Crystal  Space group  Case  Functional  Remark  Result
Mo2CoB2  Immm  (110) top surface, current along [1-11], single crystal with fully diffuse surfaces  r2SCAN + a Boltzmann size-effect model  not checked against measurements; its bulk resistivity comes from a calculation that missed its lab check  thin-film resistivity at 295 K (5 nm thick) 35.4 μΩ cm; thin-film resistivity at 295 K (10 nm thick) 29.2 μΩ cm; thin-film resistivity at 295 K (20 nm thick) 26.1 μΩ cm
amorphous InGaZnO4 (cooled at 270 K/ps)  -  In atom (with a share of the trapped electrons; neighbours O at 2.08, 2.10 and 2.23 Å; nearest metal Zn at 2.66 Å; 1.57 Å from the defect) at an O vacancy holding one H (charge -1; as H on metal; the missing O was bonded to 1 In and 3 Zn; nearest metals In at 1.6 Å, In at 1.8 Å, Zn at 2.0 Å, Zn at 3.6 Å and In at 3.9 Å)  r²SCAN  such values missed their lab check, which had only other elements; a learned potential made the glass; metals trap two of the electrons, and in HSE06 such forms are almost never as stable as charge +1; includes a lasting rearrangement of the glass  quadrupole coupling C_Q of ¹¹⁵In 333 MHz; field-gradient asymmetry η 0.83
gaseous AuCl(CO)  -  name: carbonylchlorogold  ωB97M-V//ωB97X-D3(BJ)  -  Cl 3p share of the orbital emptied by vertical ionization 85 %; Au 5d share of the orbital emptied by vertical ionization 10 %; root-mean-square radius of the orbital emptied by vertical ionization 1.6 Å
aqueous acid attack by H3O⁺ on cluster-modeled GeO2 (GeCl2(OH)-OGeH3) with hydrolytic Ge-O bond rupture  -  3 further explicit waters, etchant at 1 mol/L, associative path  B3LYP-D4/C-PCM  this method missed its lab check  Gibbs energy rise at 25 °C (between the two points that set ωB97M-V's barrier) 59.1 kJ/mol
β-silicon nitride  P63/m, #176  Ag_Si, in its lowest form at each charge  HSE  the supercell may bias an open shell's anisotropy; it may have changed its form; not checked against measurements  transition level above the valence band top at -2% biaxial strain in the (001) plane (-2/-3) 3.235 eV
a-In–Ga–Zn–O with cation ratio In:Ga:Zn = 2:1:1  -  O atom (bonded to 2 In, 1 Ga and 1 Zn at 1.93 to 2.24 Å), defect-free, quenched sample 3  LAK on r2SCAN geometries  such values missed their lab check; a learned potential made the glass  quadrupole coupling C_Q of ¹⁷O -1.23 MHz
Li–V pair (neutral atoms, isolated)  -  lowest electronic state found, spin-unrestricted  scalar-relativistic Hartree-Fock  unlike r2SCAN's  net number of unpaired spins (1.3 Å apart) 4; net number of unpaired spins (1.4 Å apart) 4; net number of unpaired spins (1.5 Å apart) 4; net number of unpaired spins (1.6 Å apart) 4
pristine Cu(111)  -  reaction [C4H9N]H* + RuO4 → [C4H9N]ORuO2(OH)* at a full inhibitor layer of butylamine (bound by BuNH2 → C4H10N* + ½ H2; 6.1 per nm²), 1.48 nm² cell  optB88-vdW//r2SCAN+rVV10  not checked against measurements; an unconfirmed saddle  transition-state energy (relative to the separated reactants) 0.46 eV
W on free-standing pristine 1L 1H-WSe2 under +6% biaxial strain (tensile)  -  -  r2SCAN+rVV10  not checked against measurements; a trap on the path costs more to leave  barrier to pass through the sheet from where it lands 1.35 eV
gas-phase reaction ReMe(CO)5 → Re(CO)5 + Me  -  -  a collision-limit estimate on ωB97M-V//PBE0-D3(BJ)  not checked against measurements  log10 of an upper bound on the high-pressure rate constant in s⁻¹ (200 °C) -8.2; log10 of an upper bound on the high-pressure rate constant in s⁻¹ (300 °C) -3.5; log10 of an upper bound on the high-pressure rate constant in s⁻¹ (400 °C) -0.3
BHOH* → BOH* + H* on Ru(0001)  -  -  harmonic transition-state theory on RPBE//rev-vdW-DF2  -  log10 of the backward rate constant in s⁻¹ (300 °C, per site at unit coverages) 11.1
ruthenium silicide Ru2Si  Pnma, #62  isolated 0.62 nm thick (001) slab, 10 atomic layers, both faces Si-terminated and cut 0.24 Å above the next Ru layer, 300 K, current along [100]  RPBE on rescaled r2SCAN geometries  not checked against measurements  ballistic conductance per width 4.99 G₀/nm; ballistic conductance per cross-sectional area 0.621 ×10¹⁵ S/m²; ratio to the bulk's ballistic conductance per area 1.24; ratio to the bulk's conductivity (at the same constant relaxation time) 1.56
gaseous SiH3I  -  10 Pa in 100 Pa of N2  unimolecular rate theory on PBE0-D3(BJ)  the same calculation in ωB97M-V missed its lab check on main-group rates  log10 of the total one-step unimolecular decomposition rate in s⁻¹ (100 °C) -20.1; log10 of the total one-step unimolecular decomposition rate in s⁻¹ (200 °C) -13.3; log10 of the total one-step unimolecular decomposition rate in s⁻¹ (300 °C) -8.9; log10 of the total one-step unimolecular decomposition rate in s⁻¹ (400 °C) -5.9; temperature at which the total one-step unimolecular decomposition rate reaches 0.01 s⁻¹ 600 °C
Mn in place of one Mo atom 2.3 Å below the stepped Mo(321) surface  -  -  BEEF-vdW on rescaled rev-vdW-DF2 geometries  the same calculation in rev-vdW-DF2 missed its lab check on pure metals  substitution energy (Mn taken from a free Mn atom, Mo returned to solid Mo) -2.90 eV
anatase polymorph of TiO2 with 1 Sc and 1 Ta incorporated substitutionally at Ti sites for every 8 formula units  -  lowest arrangement found, stress-free, space group P-42m  DD-PBE0 on r2SCAN+rVV10 geometries  not checked against measurements  computed band gap 3.59 eV
WF6 on clean GaN(10-10)  -  coverage 1.01 per nm², intact  ωB97M-V//r2SCAN+rVV10  not checked against measurements; partly dissociated, with a bond stretched by over 18%  adsorption energy (negative if bound) -2.65 eV
layered hexagonal (held flat) GaN with Zn on 16.7% of the cation sites and Hf on 16.7% of the cation sites  -  stress-free, one quasi-random Ga32Zn8Hf8N48 cell  r2SCAN+rVV10  -  effective coordination number of Ga 3.7; mean bond length of Ga 1.963 Å; effective coordination number of Zn 3.7; mean bond length of Zn 2.038 Å; effective coordination number of Hf 4.4; mean bond length of Hf 2.085 Å
the gas-phase reaction P(tBu)3 → PH(tBu)2 + Me2C=CH2  -  -  transition-state theory on ωB97M(2)//PBE0-D3(BJ)  not checked against measurements  log10 of the high-pressure rate constant in s⁻¹ (200 °C) -17.4; log10 of the high-pressure rate constant in s⁻¹ (300 °C) -11.9; log10 of the high-pressure rate constant in s⁻¹ (400 °C) -8.0
perovskite SrHfO3  -  (111) film at +2% biaxial strain, space group P21/c, pseudocubic axes a ≤ b ≤ c  GGA-PBEsol  not checked against measurements  lattice constant a 4.102 Å; lattice constant b 4.102 Å; lattice constant c 4.109 Å; volume per formula unit 69.09 Å³; mean bond angle at the anions that join octahedra 157.2 degrees; largest deviation of a cell angle from 90° 1.4 degrees
hydrogen interstitial (H_i) in a-In-Ga-Zn-O with In:Ga:Zn = 2:3:1  -  mean over sites  HSE  a learned potential made the glass; not checked against measurements; only 13 of 32 sites gave a value; in r2SCAN it would probably ionise first at some sites; a larger cell would probably lower r2SCAN's barrier at some sites  lowest single-hop barrier (charge -1, from H on metal to a hydroxyl) 1.15 eV
H-terminated Si(001)-(2×1) except at the reaction site  -  reaction SiH2CH3* + H* → SiH2* + CH4(g) (elimination from an adsorbed fragment; the group's CH3 leaves with the other site's H) at the two atoms of one dimer (Ge-SiH2CH3 and Ge-H), 2.36 nm² cell  ωB97M-V//r2SCAN+rVV10  not checked against measurements; the path's product lies well above the lowest  reaction energy (to the separated products) 1.97 eV; reaction energy (to the adsorbed products, before desorption) 1.82 eV; desorption energy of the gaseous product 0.14 eV
P63mc 4H-SiC with 1.56% substitution of C by Sb (7.6×10²⁰ cm⁻³)  -  periodic array of neutral dopants, site beside 4 Si (hexagonal), at the undoped r2SCAN lattice, site symmetry 3m, no spin-orbit coupling  HSE06 on r2SCAN geometries  not checked against measurements  computed band gap of the undoped host 3.136 eV
the gas-phase dissociation AgCl(NH3) → Ag(NH3) + Cl  -  -  r2SCAN-D4//ωB97X-D3(BJ)  not checked against measurements  bond dissociation energy at 0 K 4.23 eV
hydrogen interstitial close to the amorphous Al2O3/amorphous InGa3Zn2O8 interface  -  5.5 Å into the amorphous InGa3Zn2O8 from interface 2, bonded to 1 O at charge +1, bonded to 2 Ga at charge -1, Fermi level at the VBM of amorphous InGa3Zn2O8, against H2 molecules  r²SCAN  one site in one model; not checked against measurements  formation energy (charge +1) -2.44 eV; formation energy (charge 0) 2.12 eV; formation energy (charge -1) 2.91 eV